DFT results

Within LAK ΔSCF on r²SCAN geometries, a Ga atom (neighbours O at 1.85, 1.85 and 1.85 Å; H at 1.65 Å; nearest metal Zn at 3.03 Å; 1.65 Å from the defect) at an O vacancy holding one H (charge +1; as H on metal; the missing O was bonded to 2 Ga and 1 Zn; nearest metals Ga at 1.8 Å, Zn at 1.8 Å, Ga at 2.9 Å, Zn at 3.8 Å and Ga at 3.9 Å) in glassy InGaZnO<sub>4</sub> (remark: not checked against measurements; a learned potential made the glass; without the cell's charged background, about 0.2 eV higher per unit of positive charge) is found to have a core-electron binding energy shift ΔCEBE of Ga 2p from the Ga mean in the defect-free film of 0.53 eV.